DFT results

According to hybrid DFT (HSE06), amorphous La50Si30Al20 oxide (remark: a learned potential made the glass) has a calculated bandgap energy with band tails included of 5.57 eV.
According to hybrid DFT (HSE06), glassy 81SiO2–14.9Al2O3–4.2Y2O3 (mol%) (remark: a learned potential made the glass) has a calculated bandgap energy with band tails included of 5.76 eV.